First-principles data

According to GFN1-xTB (tight binding), trigonal Ru₆Ir in P-3m1, No. 164 (+1.6% equibiaxial strain in (10-10)) has an E(ε) − E(0) of 10.57 meV per atom and a mean in-plane normal stress in the tension-positive convention of 6.615 GPa. At the PBEsol level, an atomically thin sheet of tin monoxide (+1% uniaxial strain along the shortest lattice vector, other dimensions fixed) shows an E(ε) − E(0) of 0.227 meV per atom and a uniaxial stress (tension positive) of 0.333 N/m. At the SevenNet-0 (machine-learned potential) level, monoclinic barium dititanate in C2/m, No. 12 (-1.5% equibiaxial strain in (001)) shows an E(ε) − E(0) of 3.986 meV per atom and a mean in-plane normal stress in the tension-positive convention of -3.246 GPa. At the SevenNet-l3i5 (machine-learned potential) level, hexagonal FeWN₂ in P-6m2, No. 187 (shear strain of +0.75% between the [11-20] and [0001] directions) shows an E(ε) − E(0) of 0.052 meV per atom and a shear stress σs of 0.220 GPa. According to PBE, rhombohedral aluminum sulfide in R-3c, No. 167 (-1.5% equibiaxial strain in (0001)) has an E(ε) − E(0) of 5.430 meV per atom and a mean in-plane normal stress in the tension-positive convention of -3.318 GPa. According to PBEsol, rhombohedral ordered Sc₀.₅In₀.₅N in R-3m, No. 166 (+1.5% (0001) biaxial strain, out-of-plane dimension fixed) has an E(ε) − E(0) of 7.668 meV per atom and a mean in-plane normal stress in the tension-positive convention of 6.960 GPa. According to PBEsol, CdZnO2 in R3m (+1% biaxial strain in the (0001) plane) has an E(ε) − E(0) of 1.165 meV per atom and a mean in-plane normal stress in the tension-positive convention of 1.460 GPa. According to SevenNet-0 (machine-learned potential), YBa2Cu3O7 in Pmmm (-1.5% biaxial strain in the (010) plane) has an E(ε) − E(0) of 3.161 meV per atom and a mean in-plane normal stress in the tension-positive convention of -2.513 GPa. At the MACE-MPA-0+D3(BJ) (machine-learned potential) level, GeSi5N8 in Pm (-3.6% biaxial strain in the (001) plane) shows an E(ε) − E(0) of 41.29 meV per atom and a mean in-plane normal stress in the tension-positive convention of -17.79 GPa. According to PET-MAD-S 1.6 (machine-learned potential), defect chalcopyrite zinc indium telluride (+1.6% equibiaxial strain in (001)) has an E(ε) − E(0) of 2.217 meV per atom and a mean in-plane normal stress in the tension-positive convention of 0.633 GPa. According to PET-MAD-S 1.6 (machine-learned potential), trigonal Mg₅ZnO₆ in P31m, No. 157 (+3% (10-10) biaxial strain, out-of-plane dimension fixed) has an E(ε) − E(0) of 17.04 meV per atom and a mean in-plane normal stress in the tension-positive convention of 7.363 GPa. According to LDA, In6N2As3Sb in P3m1 (-1% uniaxial strain along [11-20]) has an E(ε) − E(0) of 0.535 meV per atom and a uniaxial stress (+ tensile, − compressive) of -0.588 GPa. According to MACE-MPA-0 (machine-learned potential), monoclinic Pt₃PdSi₄ in Pm, No. 6 (+2% (010) biaxial strain, out-of-plane dimension fixed) has an E(ε) − E(0) of 14.07 meV per atom and a mean in-plane normal stress in the tension-positive convention of 7.001 GPa. At the rigid-ion Morse (force field) level, monoclinic ordered Ge₀.₂₅Si₀.₇₅O₂ in C2, No. 5 (+2.4% uniaxial deformation along [010]) shows an E(ε) − E(0) of 1.034 meV per atom and a uniaxial stress (+ tensile, − compressive) of 0.893 GPa. At the PBEsol level, triclinic Pb₅SnS₄Se₂ in P1, No. 1 (+0.5% equibiaxial strain in (001)) shows an E(ε) − E(0) of 0.593 meV per atom and a mean in-plane normal stress in the tension-positive convention of 0.715 GPa. At the LDA level, monoclinic PtSSe in C2/m, No. 12 (-2.4% (001) biaxial strain, out-of-plane dimension fixed) shows an E(ε) − E(0) of 17.49 meV per atom and a mean in-plane normal stress in the tension-positive convention of -6.919 GPa. According to MACE-MPA-0 (machine-learned potential), monoclinic SnGe₂SiO₈ in P2/m, No. 10 (+1% equibiaxial strain in (001)) has an E(ε) − E(0) of 2.142 meV per atom and a mean in-plane normal stress in the tension-positive convention of 3.421 GPa. At the PET-MAD-S 1.6 (machine-learned potential) level, zinc-blende AlP in F-43m (+1.2% biaxial strain in the (110) plane) shows an E(ε) − E(0) of 3.057 meV per atom and a mean in-plane normal stress in the tension-positive convention of 1.988 GPa. At the PET-OMat-S (machine-learned potential) level, orthorhombic Ni₃Ag₃Sn₂ in Amm2, No. 38 (-3% (001) biaxial strain, out-of-plane dimension fixed) shows an E(ε) − E(0) of 24.95 meV per atom and a mean in-plane normal stress in the tension-positive convention of -9.050 GPa. At the revTPSS level, rutile GeO2 in P42/mnm (+2% biaxial strain in the (001) plane) shows an E(ε) − E(0) of 1.792 meV per atom and a mean in-plane normal stress in the tension-positive convention of 6.904 GPa. According to PBE, monoclinic BaCaCd₄Sb₄ in P2/m, No. 10 (+1.5% uniaxial deformation along [010]) has an E(ε) − E(0) of 1.208 meV per atom and a uniaxial stress (+ tensile, − compressive) of 0.806 GPa. According to PET-MAD-S 1.6 (machine-learned potential), tetragonal Ga₂AlNSb₂ in I-4m2, No. 119 (-1% equibiaxial strain in (110)) has an E(ε) − E(0) of 1.431 meV per atom and a mean in-plane normal stress in the tension-positive convention of -1.023 GPa. At the PBEsol level, tetragonal GeSi₂ in I-4m2, No. 119 (+0.5% equibiaxial strain in (001)) shows an E(ε) − E(0) of 0.489 meV per atom and a mean in-plane normal stress in the tension-positive convention of 0.767 GPa. According to PBE, rhombohedral In₂ScGaO₆ in R3, No. 146 (-2.4% uniaxial deformation along [11-20]) has an E(ε) − E(0) of 4.415 meV per atom and a uniaxial stress (+ tensile, − compressive) of -4.668 GPa. At the PBEsol level, tetragonal niobium phosphide in I4₁md, No. 109 (-0.75% equibiaxial strain in (110)) shows an E(ε) − E(0) of 2.669 meV per atom and a mean in-plane normal stress in the tension-positive convention of -3.508 GPa. According to PET-OMat-S (machine-learned potential), hexagonal ordered Ta₀.₅Nb₀.₅N in P-6m2, No. 187 (+3.6% equibiaxial strain in (10-10)) has an E(ε) − E(0) of 50.28 meV per atom and a mean in-plane normal stress in the tension-positive convention of 19.98 GPa. According to MACE-MPA-0 (machine-learned potential), an atomically thin sheet of SnGeS₂Se₂ (uniaxial strain of -2% parallel to the shortest primitive vector) has an E(ε) − E(0) of 2.806 meV per atom and a uniaxial stress (tension positive) of -1.179 N/m. At the PBE level, KLaTi2O6 in P4/mmm (-1.6% biaxial strain in the (001) plane) shows an E(ε) − E(0) of 6.521 meV per atom and a mean in-plane normal stress in the tension-positive convention of -5.217 GPa. At the SevenNet-0 (machine-learned potential) level, HfZrO4 in P-4m2 (+1% uniaxial strain along [110]) shows an E(ε) − E(0) of 1.367 meV per atom and a uniaxial stress (+ tensile, − compressive) of 3.826 GPa. At the SevenNet-l3i5 (machine-learned potential) level, monoclinic TiMo₃N₄ in P2/m, No. 10 (+1.6% (001) biaxial strain, out-of-plane dimension fixed) shows an E(ε) − E(0) of 10.28 meV per atom and a mean in-plane normal stress in the tension-positive convention of 9.808 GPa. At the CHGNet 0.3.0 (machine-learned potential) level, NaLaZr2O6 in Pmma (+3.6% biaxial strain in the (010) plane) shows an E(ε) − E(0) of 26.92 meV per atom and a mean in-plane normal stress in the tension-positive convention of 8.373 GPa. At the PBEsol level, orthorhombic ordered Si₀.₅Ge₀.₅ in Pmma, No. 51 (+3% (010) biaxial strain, out-of-plane dimension fixed) shows an E(ε) − E(0) of 22.91 meV per atom and a mean in-plane normal stress in the tension-positive convention of 5.295 GPa.